{"formula": "Ti at the Σ13 symmetric tilt grain boundary of bcc Mo with boundary plane (431) and tilt axis [-111]", "case": "solute coverage of one atom per 1.01 nm²", "xc": "DFT (r2SCAN)", "remark": "this method missed its lab check", "segregation energy from a substitutional site in bulk Mo (negative if bound) (most stable site) [eV]": -0.04}